Relaxed structures from a DFT study of the aqueous cleavage of the Ge-H bond of Ge(GeH3)3-H (a cluster model of germanium) by water (helped by H3PO4); 3 further explicit waters

They can include metastable forms and fragments. Learned potentials proposed many of the starting structures.

The reactants' complex (4 Ge, 21 H, 8 O and 1 P atoms, singlet), relaxed in B3LYP-D4 in a continuum of water:
34
pbc="F F F"
Ge 2.192 -1.324 -0.019
Ge 0.147 -2.238 -0.986
Ge -0.787 -0.78 -2.705
Ge 0.672 -4.398 -1.992
H -0.9 -2.47 0.127
O -0.359 1.31 4.444
O -1.965 2.815 -0.022
P -1.216 2.051 1.008
O 0.346 2.187 0.934
O -1.577 0.525 0.918
O -1.575 2.564 2.451
O -0.882 3.14 -2.512
O 1.387 2.128 -1.416
O -0.563 -0.927 2.81
H 2.992 -0.572 -1.105
H 1.916 -0.344 1.139
H 3.084 -2.462 0.524
H -1.587 -1.615 -3.731
H 0.353 -0.069 -3.465
H -1.727 0.292 -2.127
H 1.723 -4.23 -3.11
H 1.248 -5.378 -0.945
H -0.582 -5.048 -2.616
H 0.527 1.654 4.646
H -0.837 1.314 5.289
H -1.111 2.112 3.22
H 0.773 2.102 0.006
H -1.159 -0.078 1.626
H -1.345 3.034 -1.645
H -1.285 2.472 -3.087
H 1.562 1.237 -1.758
H 0.62 2.47 -1.947
H 0.32 -1.24 2.557
H -0.405 -0.233 3.489

The products' complex (4 Ge, 21 H, 8 O and 1 P atoms, singlet), relaxed in B3LYP-D4 in a continuum of water:
34
pbc="F F F"
Ge 0.837 -2.575 -0.528
Ge -1.136 -1.475 0.411
Ge -0.829 -0.55 2.653
Ge -3.153 -2.839 0.193
H -4.256 1.134 -0.63
O -0.53 0.079 -3.255
O 1.056 2.031 -2.662
P 1.414 2.069 -1.137
O 2.128 0.692 -0.88
O 0.082 2.072 -0.299
O 2.224 3.269 -0.801
O 3.02 0.434 1.529
O 3.546 3.104 1.603
O -1.437 0.014 -0.699
H 0.974 -2.25 -2.027
H 0.643 -4.097 -0.366
H 2.122 -2.164 0.21
H -2.136 0.105 3.142
H 0.284 0.517 2.658
H -0.441 -1.68 3.627
H -2.966 -4.148 0.985
H -3.404 -3.182 -1.29
H -4.38 -2.088 0.747
H -0.027 -0.732 -3.43
H -0.923 -0.054 -2.355
H 0.454 1.255 -2.951
H 2.457 0.544 0.076
H -4.375 0.463 -0.289
H 3.228 1.389 1.706
H 2.285 0.218 2.125
H 3.068 3.26 0.752
H 3.057 3.616 2.265
H -0.524 1.265 -0.433
H -2.364 0.303 -0.651
